DFT results

cubic BAs [F-43m], As on B's site next to As on B's site, charge 0, atom: As with 5 As at 2.36 to 2.64 Å, part of the defect by PBEsol ΔSCF on r²SCAN geometries (remark: such values missed their lab check; one k-point can split like atoms by about 0.3 eV) -> As 3d binding energy shift with respect to the pristine bulk -0.41 eV